DFT results

formula; space group; system; theory; remark; isotropic ⁷³Ge hyperfine coupling a [MHz]; axial ⁷³Ge hyperfine coupling b (A∥ = a + 2b) [MHz]
diamond-cubic Ge; Fd-3m; Sb on Ge's site next to a vacancy of Ge, at the measured lattice, charge 0, spin 1/2, about Cs symmetry, nucleus: Ge with 3 Ge at 2.47 Å, with the most spin; HSE06 hybrid DFT; the isotropic part lacks core polarization; -170; -19.9